Computed values

PET-OMat-S (machine-learned potential) gives cubic HgTe (110) (No. 216) (13.8 Å thick layer) a surface energy γ of 0.10 J/m².

PBE+D3(BJ) gives orthorhombic GeSiO4 (010) (No. 31) (8.7 Å thick layer) (remark: doubtful: it includes the strain energy of another functional's geometry) a surface energy γ of 1.03 J/m².

PBE gives monoclinic RuPtGeSi (001) (No. 4) (4.9 Å thick layer) a surface energy γ of 1.04 J/m².

LDA (VWN) gives orthorhombic WMo2 (001) (No. 69) (13.5 Å thick layer) (remark: doubtful: it includes the strain energy of another functional's geometry) a surface energy γ of 3.28 J/m².

PET-OMat-S (machine-learned potential) predicts that the (11-20) surface of CoCu (P-6m2) (6.1 Å film) has a surface energy γ of 1.97 J/m².

MACE-MPA-0+D3(BJ) (machine-learned potential) gives orthorhombic AlTaO4 (010) (No. 60) (5.7 Å thick layer) a surface energy γ of 1.04 J/m².

PBEsol predicts that rock-salt ScBi (001) (12.0 Å thick layer) has a surface energy γ of 0.57 J/m².

MACE-MPA-0 (machine-learned potential) gives the (110) surface of zinc-blende InP (F-43m) (12.6 Å film) a surface energy γ of 0.56 J/m². As measured, it has a surface energy of 0.86 J/m² ((110) face, fracture surface energy).

PET-OMat-S (machine-learned potential) gives the (001) surface of Ni2GeSi (P21) (4.6 Å film) a surface energy γ of 0.65 J/m².

r2SCAN+D4 gives rhombohedral Al2S3 (10-11) (No. 167) (5.0 Å thick layer) (remark: doubtful: it includes the strain energy of another functional's geometry) a surface energy γ of 0.63 J/m².

PBEsol predicts that monoclinic SnGe2N4 (010) (No. 11) (4.8 Å thick layer) (remark: doubtful: it includes the strain energy of another functional's geometry) has a surface energy γ of 1.91 J/m².

PBE gives the (11-20) surface of CuPt-ordered InAlP2 (R3m) (6.1 Å film) a surface energy γ of 0.73 J/m².

PBEsol predicts that the (010) surface of Ti2CN (Pmmn) (4.2 Å film) has a surface energy γ of 1.82 J/m².

rSCAN gives rock-salt AlN (001) (4.0 Å thick layer) (remark: doubtful: it includes the strain energy of another functional's geometry) a surface energy γ of 1.49 J/m².

LDA+U predicts that monoclinic TiGe2O6 (001) (No. 5) (11.6 Å thick layer) (remark: doubtful: it includes the strain energy of another functional's geometry) has a surface energy γ of 0.68 J/m².

PBEsol predicts that rhombohedral NaMoO2 (11-20) (No. 166) (5.6 Å thick layer) has a surface energy γ of 0.99 J/m².